Computed values

cubic Ag7Sn (Fm-3m), (111) in-plane biaxial strain of +1.5%
functional: HSE06
volume per atom: 19 Å³ per atom

tetragonal InSbTe2 (P4/mmm)
functional: HSE06
volume per atom: 30 Å³ per atom